perovskite SrZrO3 with 4 Hf for Zr in 8 formula units, one quasi-random cell, stress-free
functional: r2SCAN+rVV10
remark: not checked against measurements
total energy relative to the perovskite end members (0.5 SrZrO3 + 0.5 SrHfO3): 1.9 meV per formula unit